Formula & Space group & System & Method & Result \\
\hline
MgZn5O6 & C222 & -0.8% biaxial strain in the (010) plane & DFT-r2SCAN & length of lattice vector a 4.520 Å; b 13.83 Å; length of lattice vector c 4.532 Å; mass density 5.241 g/cm^3; mean nearest-neighbour (NN) spacing 1.967 Å; shortest bond length from O to its first coordination sphere 1.958 Å \\
La2Bi2O4I3Br & I4mm & - & optB88-vdW & calculated smallest valence-to-conduction band gap at the same k-point 1.650 eV \\
HfOI2 & R3m & - & HSE06+D3 & calculated smallest valence-to-conduction band gap at the same k-point 1.905 eV; median ħω of optical transitions 6.454 eV \\
SnIr$_{2}$B$_{2}$ & I4/mmm & - & DFT-HSE06 & average DOS within approximately ±0.2 eV of the Fermi level 0.216 states/eV per atom \\